First-principles data

transition-state theory on rev-vdW-DF2//r²SCAN+rVV10 gives the reaction [C4H10O3Si]H* + Hf(NMe2)4 → [C4H10O3Si]Hf(NMe2)3* + HNMe2 (Hf(NMe2)4 = tetrakis(dimethylamido)hafnium) at a full inhibitor layer of butyltrihydroxysilane (bound by Si(nBu)(OH)3 + NH2* → SiC4H11O3* + NH3; 3.4 per nm²) on NH2/NH-terminated amorphous Si3N4 (4.3 NH2/nm², 4.3 NH/nm²) (supercell area 1.16 nm², p_gas = 10 Pa) (remark: not checked against measurements; its edge-sharing tetrahedra may be unusually reactive; one patch of a glass that a learned potential made; the slab has a lower form; with estimated vibrations) a Arrhenius activation energy of the reaction from the adsorbed state (250 °C) of 0.67 eV, a log10 of the rate constant of the reaction from the adsorbed state in s⁻¹ (250 °C) of 2.0, a log10 of the reverse rate constant in s⁻¹ (250 °C) of 4.9 and a log10 of the reaction probability per collision (250 °C) of -11.8.
transition-state theory on r²SCAN+rVV10 gives the reaction C-H* + RuO4 → C-(RuO4·H)* at a full inhibitor layer of acetic acid (bound by AcOH + OH* → C2H3O2* + H2O; 0.7 per nm²) on methylated a-SiO2 slab modeling SiOCH, bearing 2.8 Si-CH3 groups and 1.4 OH groups per nm² (supercell area 1.45 nm², p_gas = 10 Pa) (remark: not checked against measurements; one patch of a glass that a learned potential made; the slab may have a lower form; with estimated vibrations) a Arrhenius activation energy of the reaction from the adsorbed state (250 °C) of 1.25 eV, a log10 of the prefactor of the reaction from the adsorbed state in s⁻¹ (250 °C) of 11.8, a log10 of the rate constant of the reaction from the adsorbed state in s⁻¹ (250 °C) of -0.2, a log10 of the reverse rate constant in s⁻¹ (250 °C) of -1.5 and a log10 of the forward rate per site in s⁻¹, ignoring the reverse reaction (250 °C) of -6.6.
transition-state theory on r²SCAN+rVV10 predicts that the reaction butanal → C4H7O* + H* (by C-H scission) on clean W(110) (supercell area 1.13 nm², p_gas = 10 Pa) (remark: this method missed its lab check on sticking probabilities) has a Arrhenius activation energy of the reaction from the adsorbed state (250 °C) of 0.25 eV, a log10 of the prefactor of the reaction from the adsorbed state in s⁻¹ (250 °C) of 13.2, a log10 of the rate constant of the reaction from the adsorbed state in s⁻¹ (250 °C) of 10.8, a log10 of the reverse rate constant in s⁻¹ (250 °C) of 6.6 and a log10 of the reaction probability per collision (250 °C) of 0.0.
transition-state theory on optB88-vdW//r²SCAN+rVV10 gives the reaction C6H9* + H2O → hexyne + OH* at a full inhibitor layer of 3-hexyne (bound by hexyne → C6H9* + ½ H2; 3.2 per nm²) on clean Ru(0001) (supercell area 1.57 nm², p_gas = 10 Pa) (remark: r2SCAN+rVV10 missed its lab check on layers' densities and losses; a higher saddle may lie on the way) a Arrhenius activation energy of the reaction from the adsorbed state (250 °C) of 0.73 eV, a log10 of the rate constant of the reaction from the adsorbed state in s⁻¹ (250 °C) of 5.7, a log10 of the reverse rate constant in s⁻¹ (250 °C) of 3.1 and a log10 of the reaction probability per collision (250 °C) of -15.0.